Calculated properties

SiF adlayer on Si-terminated TiSi2 (C54) (111), simulation cell of 1.36 nm² in the surface plane by RPBE//rev-vdW-DF2 (remark: not checked against measurements; the surface itself rearranges; at best metastable in rev-vdW-DF2; lies above a mixture of thinner and denser layers in rev-vdW-DF2) -> adlayer formation energy per adsorbate at 12.5 nm⁻², from HF(g), SiH4(g) and H2(g) -0.59 eV
Al(CH3) adlayer on the Mo(321) surface, simulation cell of 1.11 nm² in the surface plane by r²SCAN+rVV10//rev-vdW-DF2 (remark: not checked against measurements) -> mean formation energy per adsorbate at 0.9 per nm², against Al(s), CH4(g) and H2(g) -1.28 eV, mean formation energy per adsorbate at 3.6 per nm², against Al(s), CH4(g) and H2(g) -1.25 eV, mean formation energy per adsorbate at 4.5 per nm², against Al(s), CH4(g) and H2(g) -1.21 eV, mean formation energy per adsorbate at 5.4 per nm², against Al(s), CH4(g) and H2(g) -1.17 eV, mean formation energy per adsorbate at 8.1 per nm², against Al(s), CH4(g) and H2(g) -1.09 eV, mean formation energy per adsorbate at 9.0 per nm², against Al(s), CH4(g) and H2(g) -0.97 eV
adlayer of RuCp on Ru(10-15), simulation cell of 1.35 nm² in the surface plane by RPBE//rev-vdW-DF2 (remark: not checked against measurements) -> mean formation energy per adsorbate at 0.7 per nm², against Ru(s), CH4(g) and H2(g) 5.29 eV, mean formation energy per adsorbate at 1.5 per nm², against Ru(s), CH4(g) and H2(g) 5.59 eV, mean formation energy per adsorbate at 2.2 per nm², against Ru(s), CH4(g) and H2(g) 5.64 eV, mean formation energy per adsorbate at 3.0 per nm², against Ru(s), CH4(g) and H2(g) 5.79 eV, mean formation energy per adsorbate at 4.4 per nm², against Ru(s), CH4(g) and H2(g) 6.93 eV
HCOO adlayer on the Rh(211) surface, simulation cell of 1.07 nm² in the surface plane by rev-vdW-DF2 -> adlayer formation energy per adsorbate at 0.9 nm⁻², from H2O(g), CH4(g) and H2(g) 0.70 eV, adlayer formation energy per adsorbate at 2.8 nm⁻², from H2O(g), CH4(g) and H2(g) 0.72 eV, adlayer formation energy per adsorbate at 3.7 nm⁻², from H2O(g), CH4(g) and H2(g) 0.82 eV, adlayer formation energy per adsorbate at 4.7 nm⁻², from H2O(g), CH4(g) and H2(g) 0.87 eV, adlayer formation energy per adsorbate at 5.6 nm⁻², from H2O(g), CH4(g) and H2(g) 0.91 eV, adlayer formation energy per adsorbate at 6.6 nm⁻², from H2O(g), CH4(g) and H2(g) 1.10 eV
CoAl(110) slab with Al/Co termination and a CH2CHCH2 adsorbate layer, simulation cell of 0.91 nm² in the surface plane by optB88-vdW//rev-vdW-DF2 (remark: not checked against measurements) -> E_f per adsorbate at 1.1 nm⁻² (average, referenced to CH4(g) and H2(g)) 2.03 eV, E_f per adsorbate at 2.2 nm⁻² (average, referenced to CH4(g) and H2(g)) 2.02 eV, E_f per adsorbate at 3.3 nm⁻² (average, referenced to CH4(g) and H2(g)) 2.07 eV, E_f per adsorbate at 4.4 nm⁻² (average, referenced to CH4(g) and H2(g)) 2.10 eV, E_f per adsorbate at 6.6 nm⁻² (average, referenced to CH4(g) and H2(g)) 3.00 eV
CHC(ads) on tetragonal MoSi2(112), Si termination, simulation cell of 1.24 nm² in the surface plane by RPBE//rev-vdW-DF2 (remark: not checked against measurements; the surface itself rearranges) -> E_f per adsorbate at 0.8 nm⁻² (average, referenced to CH4(g) and H2(g)) 3.05 eV, E_f per adsorbate at 2.4 nm⁻² (average, referenced to CH4(g) and H2(g)) 3.23 eV, E_f per adsorbate at 4.8 nm⁻² (average, referenced to CH4(g) and H2(g)) 3.60 eV, E_f per adsorbate at 5.6 nm⁻² (average, referenced to CH4(g) and H2(g)) 3.66 eV, E_f per adsorbate at 7.3 nm⁻² (average, referenced to CH4(g) and H2(g)) 3.81 eV, E_f per adsorbate at 8.1 nm⁻² (average, referenced to CH4(g) and H2(g)) 3.89 eV
adlayer of NiCp on Ni/Si-terminated NiSi(111), simulation cell of 1.54 nm² in the surface plane by r²SCAN+rVV10//rev-vdW-DF2 (remark: not checked against measurements; a forced packing, past saturation) -> mean formation energy per adsorbate at 5.2 per nm², against Ni(s), CH4(g) and H2(g) 6.18 eV